{"compound": "rutile-phase TiO2", "system": "(110) film clamped to the lattice of IrO2, space group Cmm2", "method": "PBEsol", "remark": "not checked against measurements", "lowest non-acoustic phonon frequency at the gamma point (24-atom cell, LO-TO splitting omitted) [cm-1]": 62, "highest Γ-point optical phonon frequency (24-atom cell, without LO-TO splitting) [cm-1]": 844}
{"compound": "rutile-phase TiO2", "system": "(100) film at -1% biaxial strain, space group Pnnm", "method": "PBEsol", "remark": "not checked against measurements; its symmetry isn't settled", "lowest non-acoustic phonon frequency at the gamma point (24-atom cell, LO-TO splitting omitted) [cm-1]": 15, "highest Γ-point optical phonon frequency (24-atom cell, without LO-TO splitting) [cm-1]": 800}
{"compound": "Ca-alloyed BaTiO3 perovskite with 7 Ca on the Ba sublattice per 8 formula units", "system": "one quasi-random cell, stress-free, space group Pm", "method": "PBEsol", "remark": "not checked against measurements", "lowest non-acoustic phonon frequency at the gamma point (40-atom cell, LO-TO splitting omitted) [cm-1]": 56, "highest Γ-point optical phonon frequency (40-atom cell, without LO-TO splitting) [cm-1]": 810}
{"compound": "rutile cell of 8 TiO2 formula units in which tin replaces 1 of the titanium atoms", "system": "pseudomorphic (110) film on IrO2, P1 symmetry", "method": "PBEsol", "remark": "not checked against measurements", "lowest non-acoustic phonon frequency at the gamma point (24-atom cell, LO-TO splitting omitted) [cm-1]": 38, "highest Γ-point optical phonon frequency (24-atom cell, without LO-TO splitting) [cm-1]": 807}
{"compound": "perovskite SrTiO3 with 4 Ba for Sr in 8 formula units", "system": "one quasi-random cell, (001) film at +2% biaxial strain, space group Ama2", "method": "PBEsol", "remark": "not checked against measurements; for one orientation of the dopants", "lowest non-acoustic phonon frequency at the gamma point (40-atom cell, LO-TO splitting omitted) [cm-1]": 75, "highest Γ-point optical phonon frequency (40-atom cell, without LO-TO splitting) [cm-1]": 791}
{"compound": "(La, Sc) co-substituted perovskite SrTiO3 (2 La on Sr sites and 2 Sc on Ti sites per 8 formula units)", "system": "one quasi-random cell, stress-free, space group Cc", "method": "PBEsol", "remark": "not checked against measurements; its symmetry isn't settled", "lowest non-acoustic phonon frequency at the gamma point (40-atom cell, LO-TO splitting omitted) [cm-1]": 14, "highest Γ-point optical phonon frequency (40-atom cell, without LO-TO splitting) [cm-1]": 790}
{"compound": "SrTiO3 with the perovskite structure", "system": "fully optimized at 0 GPa, R3c space group", "method": "PBEsol", "remark": "not checked against measurements; its symmetry isn't settled", "lowest non-acoustic phonon frequency at the gamma point (20-atom cell, LO-TO splitting omitted) [cm-1]": 23, "highest Γ-point optical phonon frequency (20-atom cell, without LO-TO splitting) [cm-1]": 822}
{"compound": "(100)-oriented TiO2/HfO2 superlattice in the rutile structure", "system": "2 and 1 cation planes in turn, stress-free, space group Pnn2", "method": "PBEsol", "remark": "not checked against measurements; the rutile cell can't hold a distortion that may lower it", "lowest non-acoustic phonon frequency at the gamma point (36-atom cell, LO-TO splitting omitted) [cm-1]": 56, "highest Γ-point optical phonon frequency (36-atom cell, without LO-TO splitting) [cm-1]": 815}